Simulation summary

crystal; method; result
gas-phase reaction MoO2I2 + H2O2 → MoO2(OOH)I + HI; ωB97X-D3(BJ); "Mo–I bond distance (reacting bond, first reactant) 2.57 Å; Mayer bond order of the reacting Mo-I bond in the first reactant 1.12; Hirshfeld partial charge on the Mo atom of the first reactant 0.75 e; R_H–O (reacting bond in reactant 2) 0.97 Å; Mayer's bond order for the reacting hydrogen-oxygen bond in the second-listed reactant 0.98"
gas-phase protolysis Mo((CH3)3CN)2Cl2 + HI → Mo((CH3)3CN)2ClI + HCl; ωB97X-D3(BJ); "length of the newly formed Mo–I bond in the first product 2.61 Å; Mayer's bond order for the new molybdenum-iodine bond in the first-listed product 1.04; net atomic charge of Mo in the first product by Hirshfeld partitioning 0.64 e; H–Cl internuclear separation for the new bond in the second-listed product 1.28 Å; H-Cl Mayer BO (bond formed, product 2) 0.99"